DFT results

NbNi3 intermetallic in P63/mmc was studied in PBEsol, where its bulk modulus equals 235 GPa.
A (010)-oriented surface of lutetium bismuth oxide LuBiO4 in C2/c (5.5 Å film) was studied in HSEsol+SOC, where its ionization energy equals 8.11 eV.
Within MACE-MPA-0 (machine-learned potential), a neutral vacant K site (Va_K) in potassium silver cobalt hydride K2AgCoH6 in P-3m1 (30-atom cell, from the pure elements) is found to have a defect formation energy of 1.37 eV.
Within TASK, Ba3Sr3AgZn2 intermetallic in P31m is found to have a density of states within about 0.4 eV of the Fermi level of 1.097 states/eV per atom.
Within optB86b-vdW, a substitutional In impurity at the Pb site (In_Pb) in strontium lead selenide SrPbSe2 in P4/mmm (1 in 8) (remark: doubtful) is found to have a net spin moment of the cell of 0.463 μB and a largest spin moment on one atom of 0.100 μB.
A (11-20)-oriented surface of LaMnO6Sb in P312 (10.2 Å film) was studied in HISS, where its largest spin moment on one atom equals 2.787 μB.
Within r2SCAN+rVV10, a sheet of SiC in R3m (3 layers) (remark: doubtful) is found to have an ionization energy of 4.63 eV. In the lab, SiC (phase not stated) shows an ionisation energy of 6.46 eV (p-type; sum of electron affinity and band gap).
the zirconium indium bismuth antimonide Zr12In2BiSb in Fm-3 was studied in r2SCAN, where its density of states within about 0.4 eV of the Fermi level equals 1.128 states/eV per atom and its energy of mixing from Zr6InBi and Zr6InSb in the Pm-3 structure equals -5.620 meV/atom.
Au substituting for Co (site 1 of 2) in RuCo2CuAl4 in P4/mmm (1 in 8) was studied in vdW-DF-cx, where its density of states within about 0.4 eV of the Fermi level equals 0.371 states/eV per atom.
A (001)-oriented surface of gold tin antimonide AuSn3Sb in P21/c (11.9 Å film) was studied in PBEsol+D3(BJ), where its work function equals 4.15 eV.
CoNi2Cu5 in Pm was studied in PBEsol, where its density of states within about 0.4 eV of the Fermi level equals 0.829 states/eV per atom, its spin polarisation near the Fermi level equals -45.81 % and its largest spin moment on one atom equals 1.630 μB.
Mg3RuPd2In3 intermetallic in P-62m was studied in r2SCAN, where its elastic constant C33 equals 99.78 GPa, its elastic constant C44 equals 40.49 GPa, its Poisson's ratio (Hill average) equals 0.337, its longitudinal speed of sound in a polycrystal equals 4.338 km/s, its transverse speed of sound in a polycrystal equals 2.152 km/s and its elastic Debye temperature equals 271.8 K.
Within HSE06, L10 FeNi (remark: doubtful: it relaxed to a cell whose proportions differ from the given one's by over 8%) is found to have a density of states within about 0.4 eV of the Fermi level of 0.296 states/eV per atom, a spin polarisation near the Fermi level of -26.98 % and a largest spin moment on one atom of 3.431 μB. When Fe0.5Ni0.5 (alloy, Fm-3m) is measured, the ordered moment is 2.54 μB (single crystal, for Fe, 300 K, disordered, neutron scattering).
A (11-20)-oriented surface of lanthanum scandium selenide LaScSe2 in R-3m (11.9 Å film) was studied in PBEsol, where its work function equals 2.73 eV.
Within HSE06, a substitutional Fe impurity at the Ni site (Fe_Ni) in trirutile nickel tantalate (1 in 4) is found to have a calculated gap between filled and empty levels of 1.892 eV, a net spin moment of the cell of 10 μB and a largest spin moment on one atom of 3.676 μB.
Within HISS, an ultrathin sheet of hafnium zirconium tin sulfide Hf2Zr2SnS10 in C2/m (2 layers) is found to have a calculated band gap of 2.15 eV.
Within PBEsol, the (10-10) surface of HfCrP in P-62m (22.7 Å film) is found to have a density of states within about 0.2 eV of the Fermi level of 0.656 states/eV per atom, a spin polarisation near the Fermi level of -8.06 % and a largest spin moment on one atom of 1.786 μB.
Within HSE06, neutral interstitial Cs (Cs_i) in cesium magnesium zinc arsenide CsMg2Zn2As3 in P-4m2 (32-atom cell) is found to have a calculated widest gap near the Fermi level of 1.001 eV and a calculated gap between filled and empty levels of 0.000 eV.
A neutral N vacancy (site 1 of 3) in Ta6Nb2CN3 in P2/m (24-atom cell, from the pure elements) was studied in r2SCAN+D3(BJ)-ATM (remark: doubtful: it includes the strain energy of another functional's geometry), where its defect formation energy equals 3.04 eV.
A substitutional As impurity at the N site (As_N) (next to 4 Hf) in lanthanum copper hafnium nitride LaCuHf2N4 in Cmcm (1 in 16) was studied in r2SCAN (remark: doubtful: two programs disagree under PBEsol), where its substitution energy equals 2.67 eV.
Within r2SCAN, a neutral Zn antisite on the Si site (Zn_Si) in copper zinc silicon selenide (Cu2ZnSiSe4) in I-42m (32-atom cell) (remark: doubtful: the moment doesn't fit the electron count, so bands are partly filled on this k-mesh) is found to have a net spin moment of the cell of 0.570 μB and a largest spin moment on one atom of 0.036 μB.
Within r2SCAN+SOC, a neutral Au antisite on the Sn site (Au_Sn) (next to 4 Au and 8 Pd) in Pd7Au6Sn3 intermetallic in P4/mmm (32-atom cell, from the pure elements) (remark: doubtful: it includes the strain energy of another functional's geometry) is found to have a defect formation energy of 0.60 eV.
Within r2SCAN+D3(BJ)-ATM+SOC, a neutral vacant Hf site (Va_Hf) (14-fold site) in Hf6PtIn2 intermetallic in P-62m (27-atom cell, from the pure elements) (remark: doubtful: it includes the strain energy of another functional's geometry) is found to have a defect formation energy of 3.06 eV.
Ti2FeIn intermetallic in P-1 was studied in vdW-DF-C09, where its density of states within about 0.4 eV of the Fermi level equals 0.827 states/eV per atom.